According to r2SCAN + transition-state theory, H interstitial defect in a low-density amorphous InGaZnO4 network (4.75 g cm⁻³) (sample #8, 168 atoms) (remark: a learned potential made the glass; not checked against measurements) has an isotope ratio of diffusion coefficients DH/DD at T = 100 °C of 2.3, an isotope ratio of diffusion coefficients DH/DD at T = 200 °C of 1.9, an isotope ratio of diffusion coefficients DH/DD at T = 300 °C of 1.7 and an isotope ratio of diffusion coefficients DH/DD at T = 400 °C of 1.6.
At the r2SCAN + transition-state theory level, a-In-Zn-O (In:Zn = 2:1) containing an H_i defect (sample #6, 168 atoms) (remark: a learned potential made the glass; not checked against measurements) shows an isotope ratio of diffusion coefficients DH/DD at T = 100 °C of 2.8, an isotope ratio of diffusion coefficients DH/DD at T = 200 °C of 2.1, an isotope ratio of diffusion coefficients DH/DD at T = 300 °C of 1.9 and an isotope ratio of diffusion coefficients DH/DD at T = 400 °C of 1.7.
According to r2SCAN + transition-state theory, H_i in a-In-Ga-Zn-O (In:Ga:Zn = 1:2:1) (sample #3, 171 atoms) (remark: a learned potential made the glass; not checked against measurements) has an isotope ratio of diffusion coefficients DH/DD at T = 100 °C of 3.7, an isotope ratio of diffusion coefficients DH/DD at T = 200 °C of 2.5, an isotope ratio of diffusion coefficients DH/DD at T = 300 °C of 2.1 and an isotope ratio of diffusion coefficients DH/DD at T = 400 °C of 1.9.
At the r2SCAN + transition-state theory level, H interstitial in amorphous In2O3 (sample #5, 180 atoms) (remark: a learned potential made the glass; not checked against measurements) shows an isotope ratio of diffusion coefficients DH/DD at T = 100 °C of 2.3, an isotope ratio of diffusion coefficients DH/DD at T = 200 °C of 1.9, an isotope ratio of diffusion coefficients DH/DD at T = 300 °C of 1.7 and an isotope ratio of diffusion coefficients DH/DD at T = 400 °C of 1.6.